Calculated properties

DFT (PBEsol) run on IrCoNiSi₆ in I4mm, tetragonal, (100) surface plane, 3.8 Å thick film finished: surface formation energy = 1.62 J m-2
MACE-MPA-0 (machine-learned potential) run on MnPtSeS₃, two-dimensional (2D) nanosheet finished: ΔE_mix vs. isostructural 2D MnPtS₄ and 2D MnPtSe₄ = -1.045 meV atom⁻¹